Computed values

Task: estimate the HSE06 on r2SCAN geometries result for a Ga atom (neighbours O at 1.82, 1.89 and 1.92 Å; nearest metal Ga at 3.10 Å; 1.92 Å from the defect) with the most spin in its sphere at an O vacancy (charge +1; the missing O was bonded to 3 Ga; nearest metals Ga at 1.9 Å, Ga at 2.0 Å, Ga at 2.2 Å, Ga at 3.1 Å and Ga at 3.3 Å) in amorphous Ga$_2$O$_3$ (a-Ga$_2$O$_3$) (remark: a learned potential made the glass; this form is never the stable one in HSE06).
Answer: integrated s spin density within the atom's PAW sphere 0.141 electrons, on-site p spin magnetisation within the PAW radius 0.114 electrons and on-site d spin population (PAW sphere) 0.008 electrons

Q: What does LC-ωPBE-D3(BJ)/SMD//B3LYP-D4 give for the aqueous cleavage of the Si-N bond of Si(NH2)3-N(SiH3)2 (a cluster model of silicon nitride) by OH⁻ (3 further explicit waters, etchant at 1 mol/L, associative path) (remark: this method missed its lab check; ωB97M-V's Si-N barriers are far below those from measured etch rates)?
A: The Δ‡G at 25 °C (greatest increase from the reactants or any preceding local minimum) is 67.1 kJ/mol and the log10(k$_{Eyring}$/s⁻¹) per bond at 25 °C with 1 mol/L etchant is 1.0.

Task: estimate the r2SCAN with half a core hole result for an O atom (neighbours Ga at 1.85 Å (which has 4 O), Zn at 1.90 Å (4 O), Ga at 1.90 Å (4 O)) in amorphous oxide with a metal composition of In:Ga:Zn = 1:3:6 (defect-free, quenched sample 4, 1 eV broadening, energy scale calibrated to ZnO's measured peak) (remark: not checked against measurements; a learned potential made the glass).
Answer: O K-edge XANES peak cross-section (only peak) 1.20 Mb

Q: What does LAK on r2SCAN geometries give for an O atom (bonded to 3 In and 1 Ga; 3.65 Å from the defect) at an O vacancy holding two H (charge 0; as two H on metals; the missing O was bonded to 3 In and 1 Zn; nearest metals In at 2.0 Å, In at 2.2 Å, In at 2.3 Å, Zn at 3.1 Å and Ga at 3.6 Å) in amorphous In-Ga-Zn oxide (In:Ga:Zn = 2:1:1) (remark: such values missed their lab check; a learned potential made the glass)?
A: The nuclear quadrupole coupling constant C_Q of ¹⁷O is -1.05 MHz.

Task: estimate the HSE06 + Boltzmann transport with a constant mean free path result for In$_9$La$_{11}$Ni$_4$ (Cmmm) (r2SCAN structure, axes c < a < b) (remark: the same calculation in r2SCAN missed its lab check; the mean Hall coefficient's sign depends on the scattering that is assumed; may not be converged; so anisotropic that a polycrystal's value can lie far from the mean).
Answer: ordinary low-field Hall coefficient R$_H$ for B ∥ a at 295 K (negative for electrons) -0.735 ×10⁻¹⁰ m³/C, weak-field ordinary Hall coefficient at 295 K with the magnetic field along the b axis -2.67 ×10⁻¹⁰ m³/C, weak-field ordinary Hall constant at 295 K for a c-axis field (positive if hole-like) 21.2 ×10⁻¹⁰ m³/C and direction-averaged ordinary low-field Hall coefficient R$_H$ at 295 K (negative for electrons) 5.94 ×10⁻¹⁰ m³/C

Q: What does optB88-vdW//rev-vdW-DF2 give for a (111) slab of dinickel silicide (Pnma) (outer planes as cut: Ni2/Si/Si/Ni at depths of 0.0/0.2/0.4/1.0 Å, axes: 5.0 × 3.7 × 7.0 Å) (remark: not checked against measurements)?
A: The surface energy σ (at mid-range chemical potentials) is 2.17 J/m^2.

Task: estimate the ωB97M-V//ωB97X-D3(BJ) result for the gas-phase DI channel e⁻ + SnClBr$_2$ → 2e⁻ + SnBr$_2$⁺ + Cl (remark: not checked against measurements).
Answer: 0 K thermochemical limit for the reaction 11.44 eV

Task: estimate the r2SCAN+rVV10 result for the band of the antisymmetric deformation of CH3 bonded to N (the higher in wavenumber of 2 such; 3 modes per cell) at the reacting site after the step O-Hf(C5H5)(NMe2)2* → O-HfH(C5H5)(NMe2)* + MeN=CH2 (earlier: HfCp(NMe2)3 binds at O-H and loses NMe2 as HNMe2) on α-cristobalite SiO$_2$(101) surface with 4.9 single silanol groups per nm² (1.6 nm² cell) (remark: not checked against measurements; the product may have lower forms).
Answer: infrared intensity per cell for polarization perpendicular to the surface 8.5 km/mol

Q: What does B3LYP-D4/C-PCM give for the aqueous cleavage of the Sn-O bond of Sn(OH)3-OSi(OH)3 (a cluster model of a silicate of Sn) by acid hydrolysis with H3O⁺ (3 further explicit waters, etchant at 1 mol/L, hydrolysis) (remark: this method missed its lab check; the metal has fewer neighbors than in many solids, so may react far more easily than its film; the metal may hold too few waters; ωB97M-V's barriers on metals are below measured ones; forms with a further bridge, which can be much lower, were left out)?
A: The Gibbs free energy increase at 25 °C between the two points that define the ωB97M-V barrier is 43.4 kJ/mol.

Task: estimate the r2SCAN-D4//PBE0-D3(BJ) result for the gas-phase reaction Si(OiPr)4 → SiH(OiPr)3 + Me2CO (remark: not checked against measurements).
Answer: reaction enthalpy at 298 K 174.3 kJ/mol

Task: estimate the HSE06 ΔSCF on r2SCAN geometries result for As on Zr's site in monoclinic ZrO2 (P21/c) (charge -1, atom: O with 1 As at 1.86 Å and 2 Zr at 2.13 to 2.14 Å, 1.9 Å from the defect) (remark: such values missed their lab check).
Answer: oxygen 1s core-electron binding energy minus its value at the same site in the defect-free lattice 0.46 eV and ΔE$_B$(O 1s) relative to the perfect-crystal O site average 0.21 eV

Q: What does r2SCAN+rVV10//rev-vdW-DF2 give for SiHI2 adsorbed on Si-terminated C49-TiSi2(021) (axes a < c < b) (remark: the same calculation in rev-vdW-DF2 missed its lab check; the surface itself rearranges; some starts fell apart, so it may be short-lived)?
A: The E$_{form}$ (ref. HI(g), SiH$_4$(g), H$_2$(g)) is -2.74 eV.